[DFT-LDA] cubic perovskite RbCaF₃, neutral F vacancy (VF), 40-atom host supercell (remark: doubtful: a missing or small moment may come from starting with too little spin, or none): net spin moment of the cell = 0.000 μB, largest spin moment on one atom = 0.000 μB
[r2SCAN meta-GGA] LiHS (Pmc2₁, No. 26), P dopant on a S site (PS) (site 1 of 2), 1 of 8 replaced: net spin moment of the cell = 1 μB, largest spin moment on one atom = 0.373 μB